When an O atom (bonded to 1 In and 2 Ga; 3.53 Å from the defect) at interstitial H (charge -1; as a hydroxyl; nearest metals Ga at 2.3 Å, Ga at 2.7 Å, Ga at 2.7 Å, Ga at 2.7 Å and In at 2.8 Å) in a-InGaO (In:Ga = 1:5) is calculated with LAK on r²SCAN geometries (remark: such values missed their lab check; a learned potential made the glass; metals trap two of the electrons, and in HSE06 such forms are almost never as stable as charge +1; includes a lasting rearrangement of the glass), the NQCC C_Q for ¹⁷O is 5.31 MHz. We ran HSE06 on r²SCAN geometries on an O atom (bonded to 2 Ga and 1 Zn; 3.83 Å from the defect) at interstitial H (charge -1; as a hydroxyl; nearest metals Ga at 2.4 Å, Ga at 2.4 Å, Ga at 2.7 Å, Zn at 2.8 Å and Ga at 3.1 Å) in a-GaZnO (Ga:Zn = 2:1) (remark: such values missed their lab check; a learned potential made the glass; metals trap two of the electrons; includes a lasting rearrangement of the glass) and found that its NQCC C_Q for ¹⁷O is 4.86 MHz. When an O atom (neighbours Zn at 1.98 Å (which has 4 O), In at 2.11 Å (5 O), In at 2.22 Å (6 O), In at 2.26 Å (4 O); 2.67 Å from the defect) at an O vacancy holding one H (charge +1; as H on metal; the missing O was bonded to 4 In; nearest metals In at 2.0 Å, In at 2.4 Å, In at 2.4 Å, In at 2.9 Å and In at 3.4 Å) in a-InZnO (In:Zn = 5:1) is calculated with HSE06 on r²SCAN geometries (remark: such values missed their lab check; a learned potential made the glass), the NQCC C_Q for ¹⁷O is -2.63 MHz and the quadrupole asymmetry parameter η is 0.38.